Relaxed structures from a DFT study of the gas-phase protolysis RhF6 + HCOOH → Rh(HCOO)F5 + HF

They can include metastable forms and fragments. Learned potentials proposed many of the starting structures.

A free molecule (1 C, 5 F, 1 H, 2 O and 1 Rh atoms, quartet), relaxed in ωB97X-D3(BJ):
10
pbc="F F F"
Rh -0.695 -0.3 0.687
F -1.879 -0.012 2.041
F -1.105 -2.088 0.737
F 0.71 -0.54 1.805
F -1.923 -0.002 -0.612
F -0.22 1.538 0.58
O 1.232 1.559 -0.986
C 1.266 0.332 -1.3
H 1.986 0.138 -2.126
O 0.628 -0.626 -0.826

The products' complex (1 C, 6 F, 2 H, 2 O and 1 Rh atoms, quartet), relaxed in ωB97X-D3(BJ):
12
pbc="F F F"
Rh -0.115 1.265 0.246
F 1.242 2.247 -0.514
F -1.475 0.218 1.057
F -0.313 2.519 1.541
F -1.338 1.982 -0.862
F -0.928 -2.208 0.625
F 1.114 0.304 1.207
O 0.932 -2.125 -1.892
C 0.758 -1.209 -1.023
H 1.266 -1.467 -0.063
O 0.144 -0.157 -1.224
H -1.286 -1.368 0.902

The reactants' complex (1 C, 6 F, 2 H, 2 O and 1 Rh atoms, quartet), relaxed in ωB97X-D3(BJ):
12
pbc="F F F"
Rh -1.171 -0.321 1.001
F -2.766 0.154 0.308
F -1.504 0.411 2.622
F 0.521 -0.832 1.44
F -0.435 1.297 0.362
F -0.752 -1.111 -0.831
F -1.836 -1.931 1.592
O 1.77 1.515 -0.35
C 1.929 0.709 -1.331
H 2.914 0.945 -1.808
O 1.219 -0.189 -1.767
H 0.112 -0.647 -1.238

The reactants' complex (1 C, 6 F, 2 H, 2 O and 1 Rh atoms, quartet), relaxed in ωB97X-D3(BJ):
12
pbc="F F F"
Rh 0.911 0.19 1.262
F 1.373 1.731 2.089
F -0.876 0.522 1.372
F 0.357 -1.516 0.291
F 0.876 -0.67 2.889
F 0.888 1.037 -0.425
F 2.614 -0.32 0.962
O -1.044 1.218 -1.715
C -1.455 0.032 -1.958
H -2.272 0.104 -2.72
O -1.108 -1.056 -1.512
H -0.262 -1.272 -0.536

The products' complex (1 C, 6 F, 2 H, 2 O and 1 Rh atoms, quartet), relaxed in ωB97X-D3(BJ):
12
pbc="F F F"
Rh -0.849 -0.577 0.809
F -2.464 -0.534 0.01
F -1.504 -0.322 2.482
F -0.726 1.321 0.563
F 0.888 -0.538 1.353
F 1.489 2.089 -0.19
F -0.933 -2.392 1.049
O 1.405 -0.431 -2.661
C 0.836 -0.279 -1.556
H 1.316 0.632 -1.034
O -0.094 -0.94 -1.069
H 0.636 1.971 0.244
